With r2SCAN + Landauer transport, we obtain for the Σ3 (11-1)/(-1-15)[1-10] asymmetric tilt grain boundary in rock-salt TiC (remark: this method missed its lab check on pure metals' clean boundaries; may not be converged) a specific resistance of 30.7 fΩ m², a mean electron reflection probability (incident from the (11-1) grain) of 91.1 %, a mean electron reflection probability (incident from the (-1-15) grain) of 90.6 % and a Landauer conductance per area of 0.02956 ×10¹⁵ S/m².
Calculations on the bcc Mo(110) / 7.2 F atoms per nm² / hcp Ru(0001) junction (listed from the bottom up, matched at 14:15 surface cells, strained by up to 1.4%, each crystal's close-packed rows turned from the last one's by 11°) with PBEsol + Landauer transport (remark: the same calculation in r2SCAN missed its lab check on sharp joins of pure metals; an idealized interface) yield a specific resistance of 1.09 fΩ m², a mean electron reflection probability (incident from the lower Mo) of 54.5 %, a mean electron reflection probability (incident from the upper Ru) of 66.5 % and a Landauer conductance per area of 0.5547 ×10¹⁵ S/m².
With r2SCAN + Landauer transport, we obtain for the 45.0°[110] (-2 2 7)/(-5 5 3) ATGB in fcc Cu (remark: this method missed its lab check; a lower structure may exist; may depend on the cell's size; may not be converged) a specific resistance of 0.171 fΩ m², a mean electron reflection probability (incident from the (-2 2 7) grain) of 16.3 %, a mean electron reflection probability (incident from the (-5 5 3) grain) of 16.0 % and a Landauer conductance per area of 0.9467 ×10¹⁵ S/m².
Calculations on the Σ5 (310)[001] symmetric tilt grain boundary in θ-CuAl2 with LAK + Landauer transport (remark: the same calculation in r2SCAN missed its lab check on pure metals' clean boundaries; may include another fault beside the boundary) yield a specific resistance of 0.524 fΩ m², a mean electron reflection probability of 32.3 % and a Landauer conductance per area of 0.6163 ×10¹⁵ S/m².
With PBEsol + Landauer transport, we obtain for the Σ7 (41-50) twin boundary in WC-type TaN (remark: the same calculation in r2SCAN missed its lab check on pure metals' clean boundaries; a lower structure may exist; sensitive to the cell, as the crystal has few channels) a specific resistance of 94.0 fΩ m², a mean electron reflection probability of 81.0 % and a Landauer conductance per area of 0.008618 ×10¹⁵ S/m².
Calculations on the Σ33 (441)[1-10] symmetric tilt grain boundary in CsCl-type IrAl with r2SCAN + Landauer transport (remark: this method missed its lab check on pure metals' clean boundaries; may not be converged) yield a specific resistance of 7.98 fΩ m², a mean electron reflection probability of 71.2 % and a Landauer conductance per area of 0.08919 ×10¹⁵ S/m².
Calculations on the asymmetric 65° grain boundary (5 -2 11)/(-6 -1 9) in D022 Al3Ti with r2SCAN + Landauer transport (remark: this method missed its lab check on pure metals' clean boundaries; without spin, though a magnetic state lies lower) yield a specific resistance of 1.94 fΩ m², a mean electron reflection probability (incident from the (5 -2 11) grain) of 50.1 %, a mean electron reflection probability (incident from the (-6 -1 9) grain) of 51.3 % and a Landauer conductance per area of 0.2616 ×10¹⁵ S/m².
With PBEsol + Landauer transport, we obtain for the asymmetric 64° grain boundary (7 -5 10)/(3 -1 22) in C11b MoSi2 (remark: the same calculation in r2SCAN missed its lab check on pure metals' clean boundaries; sensitive to the cell, as the crystal has few channels) a specific resistance of 18.5 fΩ m², a mean electron reflection probability (incident from the (7 -5 10) grain) of 72.1 %, a mean electron reflection probability (incident from the (3 -1 22) grain) of 74.0 % and a Landauer conductance per area of 0.03943 ×10¹⁵ S/m².
With PBEsol + Landauer transport, we obtain for a slab of Ti-terminated rocksalt TiN(111) (7 atomic layers) sandwiched between two C11b MoSi2(110) electrodes (stack listed bottom to top, 3:7:3 surface unit cells, maximum strain 0.8%, twist between close-packed rows of successive crystals 19° then 19°) (remark: the same calculation in r2SCAN missed its lab check on sharp joins of pure metals; an idealized interface; sensitive to the cell, as the crystal has few channels) a specific resistance of 9.87 fΩ m², a mean electron reflection probability of 53.9 % and a Landauer conductance per area of 0.05468 ×10¹⁵ S/m².
With PBEsol + SOC + Landauer transport, we obtain for the MnP-type NiSi(010) / 4 atomic planes of bcc Ta(110) / bcc W(110) junction (stack listed bottom to top, 3:11:12 surface unit cells, maximum strain 0.9%, twist between close-packed rows of successive crystals 7° then 29°) (remark: the same calculation in r2SCAN missed its lab check on sharp joins of pure metals; an idealized interface; a lower structure may exist) a specific resistance of 3.37 fΩ m², a mean electron reflection probability (incident from the lower NiSi) of 64.2 %, a mean electron reflection probability (incident from the upper W) of 72.6 % and a Landauer conductance per area of 0.2027 ×10¹⁵ S/m².
With PBEsol + Landauer transport, we obtain for the Σ29 (520)[001] symmetric tilt grain boundary in bcc W (remark: the same calculation in r2SCAN missed its lab check) a specific resistance of 1.33 fΩ m², a mean electron reflection probability of 55.7 % and a Landauer conductance per area of 0.4190 ×10¹⁵ S/m².
Calculations on the D022 Al3Nb(112) / 7.3 Cl atoms per nm² / D022 Al3Nb(112) junction (listed from the bottom up, close-packed rows parallel, the two leads twinned) with LAK + Landauer transport (remark: the same calculation in r2SCAN missed its lab check on sharp joins of pure metals; an idealized interface; sensitive to the cell, as the crystal has few channels) yield a specific resistance of 32.2 fΩ m², a mean electron reflection probability of 75.8 % and a Landauer conductance per area of 0.02350 ×10¹⁵ S/m².
With LAK + Landauer transport, we obtain for the Σ3 (552)‖(112)[1-10] asymmetric tilt grain boundary in CsCl-type RhAl (remark: the same calculation in r2SCAN missed its lab check on pure metals' clean boundaries) a specific resistance of 2.99 fΩ m², a mean electron reflection probability (incident from the (552) grain) of 54.4 %, a mean electron reflection probability (incident from the (112) grain) of 55.6 % and a Landauer conductance per area of 0.1840 ×10¹⁵ S/m².
Calculations on the Σ83 (119)[1-10] symmetric tilt grain boundary in rock-salt ZrN with LAK + Landauer transport (remark: the same calculation in r2SCAN missed its lab check on pure metals' clean boundaries) yield a specific resistance of 1.69 fΩ m², a mean electron reflection probability of 64.3 % and a Landauer conductance per area of 0.3812 ×10¹⁵ S/m².
Calculations on the asymmetric 45.0° grain boundary (4 -4 1)/(-1 -14 10) (Σ99) in CsCl-type RuAl with r2SCAN + Landauer transport (remark: this method missed its lab check on pure metals' clean boundaries) yield a specific resistance of 1.41 fΩ m², a mean electron reflection probability of 65.8 % and a Landauer conductance per area of 0.4654 ×10¹⁵ S/m².
With LAK + Landauer transport, we obtain for the Σ27 (115)[1-10] symmetric tilt grain boundary in L12 Al3Sc (remark: the same calculation in r2SCAN missed its lab check on pure metals' clean boundaries) a specific resistance of 1.24 fΩ m², a mean electron reflection probability of 41.6 % and a Landauer conductance per area of 0.3366 ×10¹⁵ S/m².